First-principles data

orthorhombic ZrCoSn (space group Pnma, No. 62), 119Sn Mössbauer spectrum by r²SCAN -> Sn IS vs. CaSnO3 or SnO2 1.53 mm/s, electric quadrupole splitting at the tin nucleus -0.96 mm/s, main component Vzz of the EFG tensor at Sn 11.2 ×10²¹ V/m², asymmetry parameter of the electric field gradient at Sn 0.46